Computed values

InAl₂BAs₄(11-20) [R3m, #160], thickness t = 9.8 Å by HSE06 hybrid DFT => electron affinity 4.09 eV
CdHgOSe(100) [Pca2₁, #29], thickness t = 6.7 Å by r2SCAN meta-GGA => electron affinity 4.74 eV
RbNiBr3 [P63/mmc], (10-10) surface, 18.8 Å film by DFT (PBEsol) (remark: not the ground state) => electron affinity 4.06 eV
Rb₂KRhF₆(110) [Fm-3m, #225], thickness t = 9.4 Å by r2SCAN meta-GGA => electron affinity 2.71 eV
MgPb₂Se₃(10-10) [P-3m1, #164], thickness t = 10.8 Å by optB86b-vdW => electron affinity 3.92 eV
PtBiS [P213], (001) surface, 6.3 Å film by HSE06 hybrid DFT => electron affinity 4.19 eV
NaHF₂(001) [Pnnm, #58], thickness t = 10.3 Å by BLYP => electron affinity 1.43 eV
KPb2C2O6F [P63/mmc], sheet, 2 layers by DFT-LDA => electron affinity 2.53 eV
RbSnInCl₆(11-20) [P312, #149], thickness t = 10.6 Å by HSE06 hybrid DFT => electron affinity 3.16 eV
ordered ZnS₀.₇₅Te₀.₂₅(11-20) [R3m, #160], thickness t = 7.8 Å by HSE06 hybrid DFT => electron affinity 3.24 eV
Rb₂Cu₂ZrS₄(010) [C2/m, #12], thickness t = 7.6 Å by HSE06 hybrid DFT => electron affinity 2.29 eV
MoSSe, sheet by DFT (PBEsol) => electron affinity 4.00 eV
Hg₃STe₂(100) [Imm2, #44], thickness t = 11.2 Å by r2SCAN+D4 => electron affinity 4.53 eV
SnGe₂Se₂Te(110) [Cmc2₁, #36], thickness t = 11.4 Å by HSE06 hybrid DFT => electron affinity 3.47 eV
MgPb2SnSe4 [C2/m], (010) surface, 8.3 Å film by HSE06 hybrid DFT => electron affinity 3.19 eV
AsSeCl [P3m1, #156], 2D sheet, 1L by rSCAN (remark: doubtful) => electron affinity 4.14 eV